First-principles data

free-standing ZrO$_2$ slab (parent phase: polar orthorhombic Pca21, orientation: (100), cation layers: 6), P ∥ c, bare 1×2 slab cell, 1 La-for-Zr and 1 F-for-O substitutions per 51 Å², dopants in the cation layer just below the surface by r²SCAN+rVV10 (remark: not checked against measurements) => shortest distance from La to F 2.36 Å, mean change in the bond vectors far from the dopants 0.02 Å